We ran PBE on Cs2NiVCl6 (I4/mmm, #139) and found that its E_form is -1.3 eV per atom.
When BaMn2O2(AsO4) (I4mm) is calculated with r2SCAN, the density is 5.80 g/cm3, the energy relative to competing phases is 206 meV atom⁻¹, the cohesion energy is 4.84 eV per atom and the N(E_F) is 0.07 per eV per atom.
We ran r2SCAN+rVV10 on RaAg2HgSb2 (P2_1/m, #11) and found that its E_form is -0.4 eV per atom.
When Cs2Cd3Pb (P6_3/mmc, #194) is calculated with r2SCAN, the magnetization M is 0.0 Bohr magnetons per atom.
We ran r2SCAN on L12 Ni3Al and found that its E_form is -0.4 eV per atom. In the lab, it shows a formation enthalpy of -37.5 kcal/mol, or -0.407 eV/atom (L1_2).
When TlCu3Se2 (P-3m1) is calculated with r2SCAN, the magnetization M is 0.0 Bohr magnetons per atom.
When Cs3Tl2Cl5 (I4/m, #87) is calculated with r2SCAN+rVV10, the volume is 31 Å3/atom.
When RbLuSe2 (R-3m, #166) is calculated with DD-r2SCANH with spin-orbit coupling, the DD-r2SCANH minimum direct gap minus fundamental gap is 0.88 eV.
When scheelite-type YAsO4 (I41/a) is calculated with r2SCAN, the density is 5.41 g/cm3, the energy relative to competing phases is 7 meV atom⁻¹ and the cohesion energy is 5.67 eV per atom. Experimentally, YAsO4 (chernovite, I41/amd) has a density of 4.866 g/cm³ (single crystal, calculated from X-ray cell).
When La2AlSi2 (Cmcm, #63) is calculated with r2SCAN, the volume is 24 Å3/atom.
When Na3TaTe4 (P-43m, #215) is calculated with G0W0 from r2SCAN, before the exciton, the calculated G0W0 band gap without excitonic effects is 3.83 eV.
When Si(BO3)Cl (P-3, #147) is calculated with vdW-DF-cx, the magnetization M is 0.0 Bohr magnetons per atom.
We ran r2SCAN on ullmannite-type PdSbTe and found that its E_form is -0.4 eV per atom.
We ran r2SCAN on Tl4WO5 (I4, #79) (treated as non-magnetic) and found that its volume is 18 Å3/atom.
When TaRe2P2 (Pmm2) is calculated with PBE, the volume is 15 Å3/atom.
When La2MgCoO6 (C2, #5) is calculated with r2SCAN+U, the largest local moment is 2.95 μB, the μ_0M is 0.00 T and the ferromagnetic stabilization energy relative to the lowest competing magnetic order is -12 meV per magnetic atom.